We ran transition-state theory on RPBE//r2SCAN+rVV10 on the reaction SiF4(g) → SiF3* + F* (dissociative adsorption; the two halves go to the two atoms of one dimer) at whichever two nearby dimer atoms give the lowest path (bare Si and bare Si) on clean Si(001)-(2×1) surface (2.36 nm² cell) (remark: r2SCAN+rVV10 missed its lab check on barriers) and found that its log10 of the rate of crossing the barrier in s⁻¹ (from the gas at 1 Torr, per free site, 400 °C) is -2.7, its log10 of the rate of crossing the barrier in s⁻¹ (from the gas at 1 Torr, per free site, 600 °C) is -1.5, its log10 of the rate of crossing the barrier in s⁻¹ (from the gas at 1 Torr, per free site, 800 °C) is -0.7 and its log10 of the rate of crossing the barrier in s⁻¹ (from the gas at 1 Torr, per free site, 1000 °C) is -0.2.

We ran transition-state theory on ωB97M-V//r2SCAN+rVV10 on the reaction O-SiMe3* + SiCl4 → O-SiCl3* + SiMe3Cl (inhibitor's displacement; following O-H* + SiMe3(NMe2) → O-SiMe3* + HNMe2; the grafted Si is bonded to one O of the surface) on α-cristobalite SiO₂(101) terminated by 4.9 non-geminal single silanol groups per nm² (1.63 nm² cell) (remark: not checked against measurements) and found that its log10 of the rate of crossing the barrier in s⁻¹ (from the gas at 1 Torr, per free site, 100 °C) is -32.1, its log10 of the rate of crossing the barrier in s⁻¹ (from the gas at 1 Torr, per free site, 200 °C) is -25.4, its log10 of the rate of crossing the barrier in s⁻¹ (from the gas at 1 Torr, per free site, 300 °C) is -21.1, its log10 of the rate of crossing the barrier in s⁻¹ (from the gas at 1 Torr, per free site, 400 °C) is -18.0, its log10 of the rate constant of crossing the barrier in s⁻¹ (from the adsorbed state, 100 °C) is -26.8 and its log10 of the rate constant of crossing the barrier in s⁻¹ (from the adsorbed state, 200 °C) is -19.0.